Formula & Space group & Functional & Result \\
\hline
Li2CuP2O7 & C2/c & r2SCAN meta-GGA & valence-band separation E$_{v1}$ − E$_{v2}$ within the VBM spin channel 0.26 eV \\
orthorhombic CsF$_{3}$MnO$_{3}$P & C222$_{1}$ & r²SCAN+U & valence-band separation E$_{v1}$ − E$_{v2}$ within the VBM spin channel 0.52 eV \\
orthorhombic Cs$_{2}$LiSb$_{2}$Ti & Ibam & r²SCAN+rVV10 & valence-band separation E$_{v1}$ − E$_{v2}$ within the VBM spin channel 0.00 eV \\
monoclinic CdO$_{6}$RhSr$_{2}$ & P2$_{1}$/c & r2SCAN meta-GGA & valence-band separation E$_{v1}$ − E$_{v2}$ within the VBM spin channel 0.00 eV \\
orthorhombic Fe$_{2}$Mo$_{3}$O$_{8}$ & Cmc2$_{1}$ & r²SCAN+U & valence-band separation E$_{v1}$ − E$_{v2}$ within the VBM spin channel 0.00 eV \\
monoclinic LaNpO$_{6}$Sr$_{2}$ & P2$_{1}$/c & r2SCAN meta-GGA & valence-band separation E$_{v1}$ − E$_{v2}$ within the VBM spin channel 0.00 eV \\
trigonal MnO$_{6}$PdTe & P$\bar{3}$1c & r²SCAN+U & valence-band separation E$_{v1}$ − E$_{v2}$ within the VBM spin channel 0.00 eV \\
monoclinic Se$_{4}$SrTl$_{2}$U & P2/m & r²SCAN+rVV10 & valence-band separation E$_{v1}$ − E$_{v2}$ within the VBM spin channel 0.31 eV \\
trigonal Mg$_{5}$MnSb$_{4}$ & P3m1 & r²SCAN+rVV10 & valence-band separation E$_{v1}$ − E$_{v2}$ within the VBM spin channel 0.05 eV \\
triclinic C$_{28}$H$_{26}$CuN$_{4}$O$_{10}$ & P$\bar{1}$ & r²SCAN+rVV10 & valence-band separation E$_{v1}$ − E$_{v2}$ within the VBM spin channel 0.92 eV; absolute energy difference between the majority- and minority-spin VBMs 0.13 eV \\
rhombohedral IrKLi$_{6}$O$_{6}$ & R$\bar{3}$m & r2SCAN meta-GGA & valence-band separation E$_{v1}$ − E$_{v2}$ within the VBM spin channel 0.34 eV \\
CuMgP$_2$O$_7$ & No. 2 & r2SCAN meta-GGA & valence-band separation E$_{v1}$ − E$_{v2}$ within the VBM spin channel 0.08 eV \\